{"formula": "bare (101) surface of anatase TiO₂", "case": "surface Ti atom (bonded to 5 O, and to Cl of the adsorbate; 0.7 Å below the adsorbate-free surface's top heavy atom) beside intact adsorbed MoO2Cl2, surface coverage 0.86 nm⁻²", "xc": "PBEsol ΔSCF on r²SCAN+rVV10 geometries", "remark": "its lab check passed, but had no case like this; partly dissociated, with a bond stretched by over 18%; its calibration, in a metal, may not carry over; less sure for a transition metal in a compound", "Ti 2p3/2 BE (vs. E_vac of the adsorbate-free surface, one-point calibration to experiment) [eV]": 463.10}
{"formula": "zircon-type ZrSiO₄", "case": "V_O–V_Si pair, charge state -2", "xc": "r2SCAN", "remark": "such values missed their lab check, which had only other elements", "initial-state shift in Zr 3d core-electron binding energy (ΔCEBE) from its perfect-crystal value, for a single atom 2.6 Å from the defect center [eV]": -0.97, "initial-state shift in Zr 3d core-electron binding energy (ΔCEBE) from its perfect-crystal value, for a single atom 3.0 Å from the defect center [eV]": -0.07, "initial-state shift in Zr 3d core-electron binding energy (ΔCEBE) from its perfect-crystal value, for a single atom 3.3 Å from the defect center [eV]": -1.41, "initial-state Zr 3d core-level shift (CLS) in binding energy vs. pristine bulk, mean over 2 atoms 3.8 Å from the defect centre [eV]": -1.40}
{"formula": "gaseous MoCl3(PMe3)⁻", "case": "quintet, anion of: trichloro(trimethylphosphine)molybdenum", "xc": "ωB97X-D3(BJ)", "maximum Cl-Mo-P angle [deg]": 177}
{"formula": "GaN (gallium nitride)", "case": "Na_Ga, charge -1, spin 1/2, about Cs symmetry, nucleus: Ga with 4 N at 1.94 to 1.95 Å, 3.43 Å from the atom with the most spin", "xc": "DD-PBE0 on HSE06 geometries", "remark": "the isotropic part lacks core polarization", "Fermi contact term for ⁶⁹Ga [MHz]": -10.1, "⁶⁹Ga anisotropic hyperfine parameter b (A∥ = a + 2b) [MHz]": 0.49}